orthorhombic ZrHfPb2O6 (#25)
functional: MACE-MPA-0 (machine-learned potential)
atomic volume: 14.9 Å³/atom